Calculated properties

LiSn in No. 199 by DFT (PBEsol) → logarithmically averaged phonon energy ħω_log 10.1 meV, clean-limit London penetration depth 40 nm, clean-limit coherence length 234 nm, superconducting gap variation over the Fermi surface 37 %, twice the first moment of the Eliashberg function α²F(ω) 166 meV²
BaPdHg in No. 194 by DFT (PBEsol) → logarithmically averaged phonon energy ħω_log 5.0 meV, twice the first moment of the Eliashberg function α²F(ω) 17 meV²